A Ta substitutional (Ta(Os)) in osmium in P63/mmc was studied in DFT-r2SCAN (remark: not checked against measurements), where its solution energy of Ta relative to bulk Ta equals -0.77 eV.
Within DFT-r2SCAN, interstitial N (N(i)) in tungsten disilicide in I4/mmm (N incorporated from NH3 with loss of H2, at its preferred site coordinated to 2 Si and 2 W) (remark: not checked against measurements) is found to have an E_sol (no ZPE) of 4.21 eV and a zero-point-corrected energy of solution ΔE_sol of 3.81 eV.